{"formula": "the gas-phase dissociative electron attachment e⁻ + ZrCpF → ZrF⁻ + Cp", "xc": "r²SCAN-D4//ωB97X-D3(BJ)", "remark": "not checked against measurements", "thermochemical reaction threshold ΔE(0 K) [eV]": 3.81}
{"formula": "electron-impact dissociative attachment of PHF2 gas forming PHF and F⁻", "xc": "ωB97M-V//ωB97X-D3(BJ)", "remark": "not checked against measurements", "thermochemical reaction threshold ΔE(0 K) [eV]": 1.91}
{"formula": "the gas-phase dissociative ionization e⁻ + Co(CO)(NO)(NCMe) → Co(CO)(NO) + MeCN⁺ + 2 e⁻", "case": "NCMe: acetonitrile", "xc": "PBE0-D3(BJ)//ωB97X-D3(BJ)", "remark": "not checked against measurements", "thermochemical reaction threshold ΔE(0 K) [eV]": 12.93}
{"formula": "gas-phase ion-pair formation e⁻ + SnMe3(OiPr) → SnMe3⁻ + OiPr⁺ (rearranged) + e⁻", "xc": "r²SCAN-D4//ωB97X-D3(BJ)", "remark": "not checked against measurements", "thermochemical reaction threshold ΔE(0 K) [eV]": 7.51}
{"formula": "electron-impact ion-pair formation from gas-phase Ca(O2CH) giving Ca⁺ + O2CH⁻", "xc": "r²SCAN-D4//ωB97X-D3(BJ)", "remark": "not checked against measurements", "thermochemical reaction threshold ΔE(0 K) [eV]": 7.43}
{"formula": "H⁺ fragment ion production via e⁻ + RuH2(CO) → RuH(CO) + H⁺ + 2e⁻ in the gas phase", "xc": "CCSD(T)//ωB97X-D3(BJ)", "remark": "not checked against measurements", "thermochemical reaction threshold ΔE(0 K) [eV]": 16.57}
{"formula": "gas-phase dissociative electron attachment e⁻ + SnMe2(NH2) → SnMe2⁻ + NH2", "xc": "CCSD(T)//ωB97X-D3(BJ)", "remark": "not checked against measurements", "thermochemical reaction threshold ΔE(0 K) [eV]": 1.32}
{"formula": "gas-phase dissociative electron attachment e⁻ + Ta(NtBu)Cl3 → TaCl3 + NtBu⁻", "xc": "ωB97M-V//ωB97X-D3(BJ)", "remark": "not checked against measurements; a ground state's spin is unsure; spin-contaminated", "thermochemical reaction threshold ΔE(0 K) [eV]": 5.77}